{"compound": "ZrTaW4N6", "space_group": "P3m1", "method": "r2SCAN meta-GGA", "density of states within about 0.4 eV of the Fermi level [states/eV per atom]": 0.407}